DFT results

When the Sn_Si-Cl_i associate in diamond cubic Si (Fd-3m) is calculated with DFT-HSE06, the total spin moment for q = 0 is 1 μB.

When monoclinic CFSr (C2/m) is calculated with r2SCAN with HSE06 band edges, the p-type pinning level above the valence band edge is 3.35 eV and the n-type doping limit (E_CBM − EF) is -0.03 eV.

When C on O's site next to Y on Zr's site in monoclinic ZrO2 (P21/c) is calculated with DFT-r2SCAN (remark: the host may rearrange around C_O(+4)), the E_bind ((C_O–Y_Zr)^{3+} from C_O^{4+} + Y_Zr^{-}, positive means attraction) is 1.16 eV.

When the (010) facet of orthorhombic HORb (Cmc21) (terminated by H over O, from the bulk band edges) is calculated with DFT-r2SCAN, the IP is 3.89 eV.